Calculated properties

| crystal | space group | case | theory | remark | result | expt. |
|---|---|---|---|---|---|---|
| Mo3RuAl5B3 | Cmcm | - | r2SCAN meta-GGA | - | volume 12.1 Å³ per atom | - |
| Ti5O12S | P-1, triclinic | (100)-oriented surface | r2SCAN meta-GGA | - | surface energy 0.03 J/m² | - |
| Be2LiBO4 | I-42m, tetragonal | (103)-oriented surface | r2SCAN meta-GGA | - | surface energy 1.50 J/m² | - |
| RbAsCl6 | F-43m, cubic | (211)-oriented surface | r²SCAN+rVV10 | - | surface energy 0.17 J/m² | - |
| carbon | Fd-3m, cubic | - | the Bethe-Salpeter equation for an X-ray absorption spectrum (on r²SCAN's bands) | - | cross-section at the first peak of the C K edge by the Bethe-Salpeter equation 4.10 Mb | - |
| NaKSb2O6 | R-3, rhombohedral | - | HSE06 hybrid DFT | - | calculated least direct gap 3.98 eV | - |
| CaZn3BiSb2Te | P-3m1 | - | r2SCAN meta-GGA | - | magnetic moment 0.00 μB per atom | - |
| PtSe | P42/mmc, tetragonal | - | HSE06 hybrid DFT | - | calculated least direct gap 1.26 eV; calculated band gap with spin-orbit coupling 1.07 eV | - |
| Al9Sb7Te3 | Cm | (001) surface | r²SCAN+rVV10 | may be polar | surface energy 0.33 J/m² | - |
| Lu2In2Te3Se | R-3m | - | r2SCAN meta-GGA | - | calculated least direct gap 0.48 eV | - |
| Hf2BBi | P63/mmc, hexagonal | - | r²SCAN+rVV10 | - | volume 19.0 Å³ per atom | - |
| InScSe2 | R-3m, rhombohedral | (0001)-oriented surface | r²SCAN+rVV10 | - | surface energy 0.24 J/m² | - |
| Ga2CdSiP4 | I-42m, tetragonal | - | DD-r²SCANH with spin-orbit coupling | - | excess of the least direct gap over the band gap by DD-r2SCANH 0.03 eV | - |
| sodium iron phosphate | Pna21, orthorhombic | - | HSE06, on the structure from r²SCAN+U, of the electrons alone, at long wavelengths | - | refractive index 1.557; birefringence 0.002 | NaFePO4 (maricite, Pnma): refractive index 1.695 (at 589 nm) |
| NaGaC2N4 | Pnma, orthorhombic | - | r²SCAN+rVV10 | - | formation energy -0.31 eV per atom | - |
| lead molybdenum sulfide | R-3, rhombohedral | - | r2SCAN meta-GGA | - | density 5.99 g/cm³; energy above competing phases -14 meV/atom; cohesive energy 4.81 eV/atom; states at Fermi level 0.54 per eV per atom | density 6.18 g/cm³ (Chevrel) |